First-principles data

With HSE06 hybrid DFT, we obtain for the (100) surface of Cd5OS4 (I-4m2) (6.1 Å film) (remark: doubtful: the cells may differ in a second way, such as a distortion that only some of them made, so their differences needn't come from the stated change) a surface energy σ of 0.5 J/m2.

Calculations on TiWB2 (010) (Pmc2_1, orthorhombic) (4.5-Å-thick slab) with r2SCAN+SOC yield a surface energy σ of 4.0 J/m2.

Calculations on LaAg2Sn2 (100) (I4/mmm, tetragonal) (9.0-Å-thick slab) with DFT-LDA (remark: doubtful: it includes the strain energy of another functional's geometry) yield a surface energy σ of 1.2 J/m2.

With HSE06 hybrid DFT, we obtain for Ti6BP2 (10-10) (P-62m, hexagonal) (5.6-Å-thick slab) (remark: doubtful: it includes the strain energy of another functional's geometry) a surface energy σ of 2.5 J/m2.

Calculations on the (001) surface of AuSn3Sb (P21/c) (17.8 Å film) with PBEsol+D3(BJ) (remark: doubtful: it includes the strain energy of another functional's geometry) yield a surface energy σ of 0.7 J/m2.

With r2SCAN+SOC, we obtain for the (10-11) surface of Mg6PtAg2 (P-3m1) (11.0 Å film) (remark: doubtful: it includes the strain energy of another functional's geometry) a surface energy σ of 0.9 J/m2.

With HSE06 hybrid DFT, we obtain for ZrTiSn (100) (I4/mmm, tetragonal) (5.9-Å-thick slab) (remark: doubtful: it includes the strain energy of another functional's geometry) a surface energy σ of 1.9 J/m2.

With r2SCAN meta-GGA, we obtain for ScHf5C6 (010) (C2/m, monoclinic) (9.8-Å-thick slab) a surface energy σ of 3.7 J/m2.